DFT results

Task: estimate the HSE06 result for an Y vacancy (VY) in YWB4 (Pbam).
Answer: (2-/3-) CTL above the VBM 0.40 eV and (2-/3-) CTL below the CBM 0.03 eV

Q: What does r²SCAN+SOC give for CoS2 (Pnnm)?
A: The magnetocrystalline anisotropy constant is 0.0093 MJ/m³ and the magneto-crystalline anisotropy energy E_MCA is 0.0025 meV per magnetic atom.

Q: What does r2SCAN give for B2 cobalt monoaluminide (remark: The state that began with all its spins parallel has moments of quite other sizes, and lies 21 meV per spin above this order in r2SCAN, which is far less than in the model. So its spins don't follow the model, and none of these values can be relied on)?
A: The Weiss temperature θW is -242 K.

Q: What does r2SCAN give for BiU2O2 (I4/mmm)?
A: The net magnetic moment μ is 1.0 μB/atom.

Q: What does r2SCAN give for LiAg2PbF8 (P1)?
A: The effective mass of electrons at an angle of 9° to [1−1−1] is 2.0 mₑ, the effective mass of electrons at an angle of 18° to [1−11] is 4.5 mₑ and the effective mass of electrons at an angle of 24° to [11−1] is 25 mₑ.

Q: What does r²SCAN shifted to the HSE06 gap give for SrTiOsO6 (C2)?
A: The refractive index n at 8° from [100] (λ = 589 nm) is 2.12 and the refractive index n for 589 nm light polarised almost normal to the a–b plane is 2.21.

Q: What does r²SCAN+rVV10 with HSE06 band edges give for RuB2 (001) on a ZnAs (001) substrate (remark: this method failed a lab check: a barrier's change between two metals on one substrate)?
A: The n-SBH is 0.51 eV and the p-SBH is 0.40 eV.

Q: What does HSE06 give for MgCo3FeO8 (C2/m)?
A: The magnitude of the largest Fe magnetic moment within atomic spheres is 4.07 μB, the magnitude of the largest Co magnetic moment within atomic spheres is 1.04 μB and the magnitude of the largest O magnetic moment within atomic spheres is 0.12 μB.

Task: estimate the HSE06 result for a H interstitial defect (H_i) in chalcopyrite BeGeP2.
Answer: (1+/1-) CTL above the VBM 1.28 eV and (1+/1-) CTL below the CBM 0.34 eV

Q: What does r2SCAN give for SiO2(amorphous)/HfO2(largely crystalline) with a layer of NaO_x (remark: a learned potential made the glass)?
A: The Vt shift is -1.595 V.

Q: What does r2SCAN give for PdAuAl (P-62m)?
A: The gold electric field gradient (Vzz) is -8.24 ×10²¹ V/m² and the asymmetry parameter of the electric field gradient at Au is 0.92.

Q: What does r2SCAN give for the 193Ir Mössbauer spectrum of CaIr2Ga9 (P6/mmm)?
A: The Ir Mössbauer ΔEQ is 0.71 mm/s, the iridium electric field gradient (Vzz) is 4.61 ×10²¹ V/m² and the asymmetry parameter of the electric field gradient at Ir is 0.00.